Within HISS, N substituting for O near the a-Al2O3/a-InGaZnO4 interface (0.2 Å deep in a-InGaZnO4, measured from interface 1) (remark: one site in one model; a metastable level in HSE06; includes a wider rearrangement of the stack; an unsure charge correction; its depth differs with its charge; the same calculation in HSE06 missed its lab check) is found to have a trap energy ET − EV for the +7/+6 transition, with respect to the a-InGaZnO4 valence band of 1.86 eV.